First-principles data

r2SCAN predicts that triclinic K4BeO3 in P-1 has an electron density of states mass of 0.53 m_e, an effective density of conduction states at 300 K of 9.6e+18 per cm³, a distance to the next conduction band of 2.11 eV, a hole mass of 17 m_e, a hole density of states mass of 15 m_e and an effective density of valence states at 300 K of 1.4e+21 per cm³.